Simulation summary

| compound | symmetry | system | method | remark | result | lab value |
|---|---|---|---|---|---|---|
| ordered Al0.75Ga0.25P0.25As0.5Sb0.25 | Cm, #8 | - | HSEsol | - | calculated energy band gap 1.4 eV | - |
| CdCl2 | R-3m | sheet, 4 layers | PBE+D3(BJ) | - | conduction band minimum below the vacuum level 4.4 eV | - |
| ordered TiW0.5Mo0.5Si2 | Pmm2, #25 | V(Si)^{×} (next to 2 Mo, 6 Si, 2 Ti and 2 W), 32 atoms per supercell, pure elements as reference | PET-MAD-S 1.6 (machine-learned potential) | - | ΔE_f 2.5 eV | - |
| ordered Mg0.2Hg0.2Zn0.6S | R3m, #160 | - | PET-OMAD-S (machine-learned potential) | - | B_0 66 GPa | - |
| PbSe (lead(II) selenide) | Cmcm, #63 | nanosheet, 3L | HSE06@PBE | - | calculated energy band gap 1.4 eV | bulk PbSe (halite, Fm-3m): band gap 0.27 eV |
| (100) ordered GeS0.75Se1.25 surface | C2, #5 | 5.1 Å thick layer | GGA-PBE | - | mean nearest-neighbour distance 2.296 Å; vertical distance between the film's topmost and bottommost nuclei 3.613 Å; shortest interatomic distance 2.204 Å | - |
| (11-20) CoNiSi4 surface | R-3m, #166 | 3.8 Å thick layer | rev-vdW-DF2 | - | workfunction 4.7 eV | - |
| Mg3Cd | P63/mmc | - | GGA-PBE | - | lattice parameter along the a axis 6.299 Å; unit cell dimension c 5.097 Å; ρ_calc 3.514 g/cm3; mean nearest-neighbour distance 3.125 Å; shortest interatomic distance 3.125 Å | a = 6.31, c = 5.08 Å (D0_19) |
| MoC (molybdenum monocarbide) | - | thin film exposing the (10-10) face, ca. 10 Å thick, outermost carbon exchanged for arsenic | r2SCAN meta-GGA | - | average DOS within approximately ±0.2 eV of the Fermi level 0.562 states/eV per atom | - |
| (001) rock-salt calcium telluride surface | - | 12.6 Å thick layer | PW91 | doubtful: it includes the strain energy of another functional's geometry | specific surface energy 0.3 J/m^2 | - |
| BN | P-6m2 | sheet, 3 layers | GLLB-SC | - | electron effective mass 0.55 mₑ | - |
| (010) GeSc2SeTe3 surface | Imm2, #44 | 8.8 Å thick layer | HSE06 hybrid DFT | - | E_vac − E_VBM 5.0 eV | - |